Calculated properties

| Compound | System | Functional | Remark | Result |
|---|---|---|---|---|
| P42/nmc tetragonal Hf0.5Zr0.5O2, Zn on 9.38% of cation sites, compensating O vacancies on 4.69% of O sites | stress-free, one quasi-random Zr15Hf14Zn3O61 cell | HSE06 | the same calculation in r2SCAN+rVV10 missed its lab check; the tetragonal cell is distorted, and is tetragonal only on average | ⟨ε^S⟩, static relative permittivity 25.7; smallest principal component of the clamped static dielectric tensor 22.6; ε2^S (static, ε1^S ≤ ε2^S ≤ ε3^S, principal values) 26.8; largest eigenvalue of the static dielectric tensor at fixed strain 27.6 |
| bare (0001)-oriented α-Al2O3 substrate | ordered monolayer of the carboxylic acid C11H5F17O2 (R-COOH → RCOO* + H*, R = 1H,1H,2H,2H-perfluorodecyl, H* on a surface anion) | r2SCAN+rVV10 on rev-vdW-DF2 geometries | not checked against measurements; a small difference, which magnifies errors; at one density or more, a surface atom has sunk, which raises the work function, and another form may be as low | incremental reaction energy per added molecule (2.04 → 2.56 nm⁻², negative if exothermic) -2.3 eV |
| bare amorphous HfO2 | (dimethylamino)trimethylsilane adsorbed, 1.19 nm² cell | transition-state theory on HSE06-D3(BJ)//r2SCAN+rVV10 | not checked against measurements; one patch of a glass that a learned potential made | molecular desorption activation energy from the local Arrhenius slope at 250 °C 1.80 eV; log10 of the first-order rate constant for molecular desorption in s⁻¹ at 150 °C -2.4; log10 of the first-order rate constant for molecular desorption in s⁻¹ at 250 °C 1.7; log10 of the first-order rate constant for molecular desorption in s⁻¹ at 350 °C 4.5; log10 of the first-order rate constant for molecular desorption in s⁻¹ at 450 °C 6.4 |
| Ge–O bond cleavage in Ge(OH)3-OSiH3 (a cluster model of SiGe oxide) by HBr in aqueous solution | 3 further explicit waters, etchant at 1 mol/L, its parts already together, associative path | ωB97M-V/SMD//B3LYP-D4 | this method missed its lab check | electronic part (gas phase) of the Gibbs activation barrier at 25 °C -120.4 kJ/mol; continuum solvation term of the activation Gibbs energy ΔG‡ at 25 °C 101.2 kJ/mol; contribution of the zero-point energy change to the free energy of activation at 25 °C 7.5 kJ/mol; thermal enthalpy term ΔH‡_therm of the Gibbs energy of activation at 25 °C 1.8 kJ/mol; −TΔS contribution to ΔG‡ at 25 °C 53.3 kJ/mol |